At the PBE+D3(BJ) level, an isolated sheet of Ga2SeS (space group P6_3mc, no. 186) (1 monolayer) shows a cleaving energy of 0.30 J/m².